DFT results

Crystal	Symmetry	Theory	Result
hexagonal CaZnSi	No. 194	GGA-PBE	volume 21.3 A^3/atom
K2PdC2	P-3m1	r²SCAN	bulk modulus K 38 GPa